PtV2S6 [C2/m]
functional: rVV10
electronic DOS in a window of about ±0.2 eV centered on the Fermi energy: 0.202 states/eV per atom
shear modulus (VRH average): 24.07 GPa
VRH Young's modulus: 62.09 GPa
Hill-averaged Poisson ratio: 0.290

TiV2MoSi2 [Pm]
functional: DFT (PBEsol)
atomic volume: 13.7 Å^3/atom

SrAgVTe3 [P2_1/m]
functional: DFT (PBEsol)
atomic volume: 26.0 Å^3/atom

Ti2Mo2C3 [R-3m], neutral vacancy on the molybdenum sublattice, supercell of 28 atoms
functional: DFT (PBEsol)
electronic DOS in a window of about ±0.4 eV centered on the Fermi energy: 0.386 states/eV per atom

Ta5Ni8 [R-3m]
functional: hybrid DFT (HSE06)
computed electronic band gap: 0.00 eV

MgPbSnS3 [P3m1]
functional: PET-OMat-S (machine-learned potential)
elastic modulus C44: 40.07 GPa
Hill-averaged Poisson ratio: 0.287
v_L (polycrystal): 4.251 km/s
transverse elastic wave velocity in the polycrystal: 2.321 km/s
elastic-constant Debye temperature T_D: 270.1 K

CsCl-type FeSi, iron-site osmium, 12.5% Os doping
functional: hybrid DFT (HSE06)
electronic DOS in a window of about ±0.4 eV centered on the Fermi energy: 0.072 states/eV per atom

Ca2Mg3La [P4/mmm]
functional: MACE-MPA-0 (machine-learned potential)
shear modulus (VRH average): 16.92 GPa
VRH Young's modulus: 42.25 GPa
elastic modulus C11: 40.28 GPa
elastic modulus C12: 22.74 GPa
elastic modulus C13: 22.13 GPa
elastic modulus C33: 37.72 GPa